| Compound | Symmetry | Case | Theory | Remark | Work function [eV] | measured |
|---|---|---|---|---|---|---|
| orthorhombic Ni4Al intermetallic | Imma, No. 74 | (001) slab, 11.9 Å slab | r²SCAN | doubtful | 4.25 | - |
| Pt | P63/mmc | (10-10) surface, 9.5 Å film | TM | - | 5.53 | Pt (Fm-3m): work function 5.6 eV (approximate value) |
| Ra2SrPtO6 | Fm-3m | (110) surface, 12.1 Å film | mBEEF | - | 4.60 | - |
| rhombohedral IrRh2CoAl4 intermetallic | R-3m, No. 166 | (10-10) slab, 6.0 Å slab | HSE06 | doubtful | 4.34 | - |
| monoclinic LaYFe2CGe2 | Cm, No. 8 | (010) slab, 4.0 Å slab | vdW-DF3-opt2 | - | 3.95 | - |
| hexagonal strontium zinc silicide SrZnSi | P63/mmc, No. 194 | (11-20) slab, 6.4 Å slab | GGA-PBEsol | - | 3.74 | - |
| tetragonal LaRhPF | P4/nmm, No. 129 | (100) slab, 3.9 Å slab | GGA-PBEsol | doubtful | 3.73 | - |
| orthorhombic MgPdGa intermetallic | Pnma, No. 62 | (010) slab, 6.3 Å slab | HSE06 | - | 4.04 | - |